DFT results

CdMgS4Zn2 (space group No. 156), (11-20) slab, 7.8 Å film by GLLB-SC → theoretical VBM–CBM gap 4.55 eV
fcc Ru, (111) slab, 19.8 Å film by WC → theoretical VBM–CBM gap 0.00 eV [lab value: bulk Ru (phase not stated): band gap = 0 eV (a metal, no gap)]
ordered Hf0.5Ti0.5O2 (space group No. 119) by PBEsol → theoretical VBM–CBM gap 2.25 eV [lab value: Hf0.5Ti0.5O2 (orthorhombic, Pbcn): optical gap = 3.42 eV (film, annealed, indirect allowed transition, XPS Hf:Ti 0.38:0.62, optical absorption)]
AuCu (space group P-6m2), (11-20) surface, 4.3 Å film by r2SCAN → theoretical VBM–CBM gap 0.00 eV
BaHf2O6Pb (space group No. 107) by HSE06 → theoretical VBM–CBM gap 4.88 eV
As2BaCu2, film, in (101) orientation,, about 8 Å thick (on the ordered crystal's own axes), with Bi for the outermost As by PBEsol → theoretical VBM–CBM gap 0.00 eV
Al2MgN2 (space group No. 166) by HSE06 → theoretical VBM–CBM gap 1.37 eV
MgSnO3, (0001) film, about 10 Å thick, with Cd for the outermost Mg by revPBE+D3 → theoretical VBM–CBM gap 2.15 eV